rev-vdW-DF2 predicts that AlClF on Al/Ir-terminated IrAl(110) has a nearest surface Ir distance from adsorbate Al of 2.53 Å, a shortest bond from adsorbate Al to surface Al of 2.71 Å, a nearest surface Al distance from adsorbate F of 1.92 Å, a d(Al–Cl) in the adsorbate of 2.10 Å and a d(Al–F) in the adsorbate of 1.81 Å.